Crystal & Functional & d(Hf-O) to the leaving ligand in the reactant [Å] & sum of Wiberg-Mayer bond orders to the leaving ligand & Relaxed force constant of the dissociating bond [N/m] & sum of Bader atomic charges over the leaving ligand in the reactant [e] & ΔE_elec for dissociation into unrelaxed fragments [kJ/mol] \\
\hline
gas-phase reaction Hf(MeCp)(OtBu)3 → Hf(MeCp)(OtBu)2 + OtBu & PBE0-D3(BJ) & 1.934 & 0.95 & 302 & -0.67 & 507 \\